First-principles data

Crystal	Symmetry	Case	Functional	Remark	Result
5-coordinated surface site of ScF3 (100)	-	top Sc atom (originally bonded to 5 F) carrying 1 dmae (the surface has 1 F fewer; dmae = 2-dimethylaminoethoxide), surface unit cell of 1.62 nm²	r2SCAN+rVV10	includes a rearrangement of the surface	net Bader charge on the Sc atom 2.23 e; total Bader charge on the ligands -0.56 e; Sc atom outward displacement 0.19 angstrom; bond length from the Sc atom to its nearest bonded surface atom 2.02 angstrom; number of surface atoms still bonded to the Sc atom 4
HfSiO4	I41/amd	Sc on Hf's site	DFT-r2SCAN	-	Q_Bader(Sc), q = -1 2.19 e
ordered GeSe0.75S0.25	#2	Sc on the Ge site, ordered alloy, Wyckoff position 2i with 1 S and 2 Se neighbors at an average distance of 2.53 Å	r2SCAN+rVV10	-	Q_Bader(Sc), q = +1 1.79 e
magnesium aluminate spinel	-	Sc on the Al site	DFT-r2SCAN	-	Q_Bader(Sc), q = 0 2.07 e